Computed values

Cs₂NaO₄V (P2₁/m), (101̄) surface
functional: HSE06, as a correction to r²SCAN+rVV10
HSE06 depth of the valence band maximum below the vacuum level: 5.10 eV
electron affinity χ of the lowest-energy surface calculated with HSE06: -0.49 eV

F₆Hg₂Ni₂O (Fd3̄m), (110) surface
functional: HSE06, as a correction to r²SCAN+rVV10
remark: from the mean of two faces 0.3 eV apart; about 0.7 eV more on a face of like energy
HSE06 depth of the valence band maximum below the vacuum level: 7.23 eV
electron affinity χ of the lowest-energy surface calculated with HSE06: 5.09 eV

Ag₂NiO₂Se₂Sr₂ (I4/mmm), (105) surface
functional: HSE06, as a correction to r²SCAN+rVV10
remark: a learned potential puts a cut that couldn't be used 0.06 J/m² lower
HSE06 depth of the valence band maximum below the vacuum level: 4.97 eV
electron affinity χ of the lowest-energy surface calculated with HSE06: 3.21 eV

Ca₂O₈V₃ (C2/m), (100) surface, against: GaAs
functional: HSE06, as a correction to r²SCAN+rVV10
HSE06 depth of the valence band maximum below the vacuum level: 3.36 eV
EA (HSE06): 0.95 eV

CdCu₂GeSeTe₃ (Cm), (001) surface
functional: HSE06, as a correction to r²SCAN+rVV10
HSE06 depth of the valence band maximum below the vacuum level: 4.94 eV
electron affinity χ of the lowest-energy surface calculated with HSE06: 4.15 eV

ClDyF₂ (P2₁/m), (001) surface
functional: HSE06, as a correction to r²SCAN+rVV10
remark: 4f levels left out
HSE06 depth of the valence band maximum below the vacuum level: 9.22 eV
electron affinity χ of the lowest-energy surface calculated with HSE06: 2.38 eV

Ga₄Sb₂SeSn (I4̄2m), (102) surface, atoms: as cut, against: Si
functional: HSE06, as a correction to r²SCAN+rVV10
HSE06 depth of the valence band maximum below the vacuum level: 4.85 eV
EA (HSE06): 4.19 eV

stannite Ag₂CdGeSe₄, (001) surface
functional: HSE06, as a correction to r²SCAN+rVV10
HSE06 depth of the valence band maximum below the vacuum level: 5.41 eV
EA (HSE06): 4.54 eV

Al₂GeSe (I4̄2d), (110) surface
functional: HSE06, as a correction to r²SCAN+rVV10
HSE06 depth of the valence band maximum below the vacuum level: 5.45 eV
EA (HSE06): 3.66 eV

rhombohedral aluminum carbide, (112̄0) surface
functional: HSE06, as a correction to r²SCAN+rVV10
HSE06 depth of the valence band maximum below the vacuum level: 4.98 eV
EA (HSE06): 2.85 eV

AlBCu₂Se₄ (I4̄), (101) surface
functional: HSE06, as a correction to r²SCAN+rVV10
HSE06 depth of the valence band maximum below the vacuum level: 5.75 eV
EA (HSE06): 3.12 eV

VF3 (R-3c), (10-14) surface
functional: HSE06, as a correction to r²SCAN+rVV10
HSE06 depth of the valence band maximum below the vacuum level: 9.28 eV
electron affinity χ of the lowest-energy surface calculated with HSE06: 6.46 eV

Ge₄O₉Sr (P321), (101̄0) surface, atoms: as cut
functional: HSE06, as a correction to r²SCAN
HSE06 depth of the valence band maximum below the vacuum level: 7.77 eV
EA (HSE06): 2.55 eV

BeHgS₂ (I4̄2d), (110) surface
functional: HSE06, as a correction to r²SCAN+rVV10
HSE06 depth of the valence band maximum below the vacuum level: 6.48 eV
electron affinity χ of the lowest-energy surface calculated with HSE06: 3.95 eV

Cs2LiVO4 (Cmc21), (100) surface
functional: HSE06, as a correction to r²SCAN+rVV10
HSE06 depth of the valence band maximum below the vacuum level: 6.77 eV
EA (HSE06): 1.14 eV

Cu2ZnSiSe3S (Cm), (001) surface
functional: HSE06, as a correction to r²SCAN+rVV10
remark: about 0.6 eV more on a face of like energy
HSE06 depth of the valence band maximum below the vacuum level: 5.18 eV
electron affinity χ of the lowest-energy surface calculated with HSE06: 3.22 eV

HfS₄Sr₂ (Pbca), (001) surface
functional: HSE06, as a correction to r²SCAN+rVV10
HSE06 depth of the valence band maximum below the vacuum level: 5.14 eV
electron affinity χ of the lowest-energy surface calculated with HSE06: 2.73 eV

AsInO₃ (R3m), (112̄0) surface
functional: HSE06, as a correction to r²SCAN+rVV10
remark: a learned potential puts a cut that couldn't be used 0.08 J/m² lower
HSE06 depth of the valence band maximum below the vacuum level: 8.50 eV
electron affinity χ of the lowest-energy surface calculated with HSE06: 3.95 eV

Ba2HfO4 (I4/mmm), (001) surface
functional: HSE06, as a correction to r²SCAN+rVV10
HSE06 depth of the valence band maximum below the vacuum level: 4.53 eV
electron affinity χ of the lowest-energy surface calculated with HSE06: -0.32 eV

ZnIn2SnP4 (I-42m), (110) surface
functional: HSE06, as a correction to r²SCAN+rVV10
HSE06 depth of the valence band maximum below the vacuum level: 5.58 eV
electron affinity χ of the lowest-energy surface calculated with HSE06: 4.06 eV

NiO₄Sb₂ (P4₂/mbc), (110) surface
functional: HSE06, as a correction to r²SCAN+U+rVV10
HSE06 depth of the valence band maximum below the vacuum level: 6.97 eV
electron affinity χ of the lowest-energy surface calculated with HSE06: 4.05 eV

Ga7AlAs8 (F-43m), (110) surface
functional: HSE06, as a correction to r²SCAN+rVV10
HSE06 depth of the valence band maximum below the vacuum level: 5.34 eV
electron affinity χ of the lowest-energy surface calculated with HSE06: 3.62 eV

BeCuGaSe₃ (Cm), (010) surface
functional: HSE06, as a correction to r²SCAN+rVV10
HSE06 depth of the valence band maximum below the vacuum level: 5.35 eV
electron affinity χ of the lowest-energy surface calculated with HSE06: 3.37 eV

HgK₂Se₄Sn (I4̄2m), (110) surface, atoms: as cut
functional: HSE06, as a correction to r²SCAN+rVV10
HSE06 depth of the valence band maximum below the vacuum level: 3.38 eV
EA (HSE06): 0.87 eV

Cu3NbTe2S2 (Cmm2), (110) surface
functional: HSE06, as a correction to r²SCAN+rVV10
HSE06 depth of the valence band maximum below the vacuum level: 4.74 eV
electron affinity χ of the lowest-energy surface calculated with HSE06: 3.11 eV

columbite-type nickel metavanadate (Pbcn), (010) surface
functional: HSE06, as a correction to r²SCAN+U+rVV10
HSE06 depth of the valence band maximum below the vacuum level: 8.75 eV
electron affinity χ of the lowest-energy surface calculated with HSE06: 5.72 eV

BaLa₂O₄ (Fd3̄m), (100) surface
functional: HSE06, as a correction to r²SCAN+rVV10
remark: from the mean of two faces 0.5 eV apart
HSE06 depth of the valence band maximum below the vacuum level: 4.69 eV
electron affinity χ of the lowest-energy surface calculated with HSE06: -0.18 eV

NiSnCl6 (P-31c), (0001) surface
functional: HSE06, as a correction to r²SCAN+rVV10
HSE06 depth of the valence band maximum below the vacuum level: 8.56 eV
electron affinity χ of the lowest-energy surface calculated with HSE06: 4.43 eV

Cu₂GeMgSTe₃ (Cm), (130) surface, against: water
functional: HSE06, as a correction to r²SCAN+rVV10
HSE06 depth of the valence band maximum below the vacuum level: 5.30 eV
EA (HSE06): 4.11 eV

NiO₄Te (P2₁/c), (101) surface, atoms: as cut
functional: HSE06, as a correction to r²SCAN+U+rVV10
HSE06 depth of the valence band maximum below the vacuum level: 8.53 eV
EA (HSE06): 5.83 eV

BiOS (Cmce), (100) surface
functional: HSE06, as a correction to r²SCAN+rVV10
HSE06 depth of the valence band maximum below the vacuum level: 5.22 eV
EA (HSE06): 4.15 eV

thorium germanate (ThGeO₄) (I4₁/amd), (100) surface, atoms: as cut, against: GaAs
functional: HSE06, as a correction to r²SCAN
HSE06 depth of the valence band maximum below the vacuum level: 8.68 eV
EA (HSE06): 2.84 eV